First-principles data

r2SCAN+rVV10 run on adsorbed Fe cluster of size n = 4 on W(110), lowest-energy structure lying parallel to the surface finished: shortest Fe-Fe distance within the cluster = 2.51 Å, shortest distance to a surface W atom = 2.43 Å, net Bader charge on the cluster = -0.07 e, net Hirshfeld spin moment on the cluster = 12.0 μB, adhesion energy against the free cluster frozen in this shape (positive if bound) = 12.70 eV
r2SCAN+rVV10 run on supported Fe_2 cluster on bare m-HfO2(-111), lowest-energy structure lying parallel to the surface finished: shortest Fe-Fe distance within the cluster = 2.28 Å, shortest distance to a surface O atom = 2.02 Å, net Bader charge on the cluster = 0.45 e, net Hirshfeld spin moment on the cluster = 6.3 μB, adhesion energy against the free cluster frozen in this shape (positive if bound) = 3.36 eV